the gas-phase dissociation InCl2(OEt)⁺ → InCl2 + OEt⁺ (rearranged) was studied in ωB97M-V//ωB97X-D3(BJ) (remark: not checked against measurements; the ion is at best metastable), where its D(0 K) equals -0.19 eV.
Within RPBE//rev-vdW-DF2, SiHF on CsCl-type RuSi(110) terminated by both Ru and Si (remark: the same calculation in rev-vdW-DF2 missed its lab check) is found to have an E$_f$ [HF(g)/SiH$_4$(g)/H$_2$(g) reference] of -1.49 eV.